Simulation summary

1. a-InGaZnO (In:Ga:Zn = 3:1:1), O atom (bonded to 1 In, 1 Ga and 2 Zn; 2.57 Å from the defect) at an O vacancy holding one H (charge -1; as H on metal; the missing O was bonded to 2 In and 1 Zn; nearest metals In at 1.6 Å, In at 2.1 Å, In at 2.2 Å, Zn at 2.6 Å and Zn at 3.1 Å): DFT (r2SCAN) (remark: such values missed their lab check; a learned potential made the glass; it may ionize in a larger cell; metals trap two of the electrons, and in HSE06 such forms are almost never as stable as charge +1) quadrupole coupling C_Q of ¹⁷O -3.39 MHz, field-gradient asymmetry η 0.59
2. cyclo[CH(SiCl<sub>3</sub>)CHCHCHCH]* on Si-terminated IrSi(011) (lattice axes b < a < c): optB88-vdW//rev-vdW-DF2 (remark: the same calculation in rev-vdW-DF2 missed its lab check) adsorption energy (negative if bound) -1.73 eV, formation energy (against HCl(g), SiH4(g), CH4(g) and H2(g)) 1.59 eV
3. Mo (Im-3m, No. 229), Mo-site Re impurity at the edge dislocation (b = 1/2⟨111⟩), b = 1/2⟨111⟩, line direction ⟨112⟩, slip plane (110), defect spacing of 7.7 Å along the line: RPBE on PBEsol geometries (remark: the same calculation in r2SCAN missed its lab check in other metals) binding energy to the dislocation (positive if they attract) 0.29 eV
4. amorphous TiO<sub>2</sub> with 4.1 OH/nm², reaction O-H* + Mo(NtBu)2(NMe2)2 → O-Mo(NtBu)(NHtBu)(NMe2)2* (Mo(NtBu)2(NMe2)2 = bis(tert-butylimido)bis(dimethylamido)molybdenum), simulation cell cross-section 1.46 nm²: optB88-vdW//r²SCAN+rVV10 (remark: r2SCAN+rVV10 missed its lab check on barriers; one patch of a glass that a learned potential made) activation barrier (from the adsorbed state) 0.24 eV, transition-state energy (relative to the separated reactants) -1.58 eV
5. fluorinated β-Ga2O3(010), with 11.6 F per nm², top Ga atom (originally bonded to 3 F and 2 O) carrying 3 I (the surface has 3 F fewer), 1.37 nm² cell: r²SCAN+rVV10 (remark: a state may be metastable; the surface is metastable, as it has a lower form) Bader charge of the Ga atom 1.42 e, total Bader charge of the ligands -0.84 e, outward displacement of the Ga atom 1.68 Å, length of the Ga atom's shortest bond to the surface 1.88 Å, number of the Ga atom's remaining bonds to the surface 2
6. amorphous In-Ga-Zn oxide (In:Ga:Zn = 5:1:6), O atom (of a hydroxyl; neighbours In at 2.16 Å (which has 6 O), Zn at 2.16 Å (5 O), Zn at 2.18 Å (5 O); H at 0.966 Å; 0.97 Å from the defect) at interstitial H (charge +1; as a hydroxyl; nearest metals Zn at 2.6 Å, Zn at 2.6 Å, In at 2.6 Å, Zn at 2.8 Å and Zn at 2.8 Å): r²SCAN with half a core hole (remark: such values missed their lab check; a learned potential made the glass; includes a lasting rearrangement of the glass) shift of the onset of the O K-edge absorption (relative to the same atom without the defect) 1.84 eV, shift of the centroid of the O K-edge absorption (relative to the same atom without the defect) 1.33 eV
7. β-Si<sub>3</sub>N<sub>4</sub> (P6<sub>3</sub>/m, No. 176), magnesium–vacancy defect pair (Mg<sub>Si</sub>–V<sub>N</sub>), charge 0, spin 1/2, on the N site with 3 Si at a mean 1.73 Å, about Cs symmetry, nucleus: Mg with 3 N at 1.93 to 1.94 Å, part of the defect, 3.2 Å from the atom with the most spin: PBEsol on HSE06 geometries (remark: this charge is never the stable one; the isotropic part lacks core polarization) isotropic ²⁵Mg hyperfine coupling a -9.52 MHz, axial ²⁵Mg hyperfine coupling b (A∥ = a + 2b) -1.40 MHz
8. gaseous CH2Br, name: bromomethyl radical: B2GP-PLYP-D3(BJ)//ωB97X-D3(BJ) (remark: not checked against measurements) vertical ionization energy 8.65 eV, vertical electron affinity 0.12 eV, adiabatic electron affinity 0.80 eV, anion vertical detachment energy 1.71 eV
9. dissociative electron attachment to gas-phase HfCl<sub>3</sub>(OH) yielding Cl⁻ and HfCl<sub>2</sub>(OH): ωB97M-V//ωB97X-D3(BJ) (remark: not checked against measurements) thermochemical threshold energy at 0 K 1.70 eV
10. ZnInGaO<sub>4</sub> (R3m, No. 160), rhodium replacing gallium: DD-RSH-CAM emission width at 300 K (electron capture at charge +1) 0.64 eV
11. surface reaction NH<sub>3</sub>_ads → NH<sub>2</sub>_ads + H_ads on CoSi<sub>2</sub>(110), Co/Si termination: optB88-vdW//rev-vdW-DF2 (remark: the same calculation in rev-vdW-DF2 missed its lab check) activation barrier from the adsorbed reactant 1.10 eV, energy of the transition state relative to the gas-phase reactant 0.05 eV
12. alpha-Al<sub>2</sub>O<sub>3</sub>, hafnium replacing aluminum, total magnetic moment 1 μB for q = 0 and 0 μB for q = -1: DD-r²SCAN (remark: a lower electronic state was found; one vibration describes it poorly; such barriers missed their lab check, and real ones can be far lower) classical capture barrier from the configuration-coordinate curves (electron capture at charge 0) 0.25 eV, Marcus capture barrier (electron capture at charge 0) 0.09 eV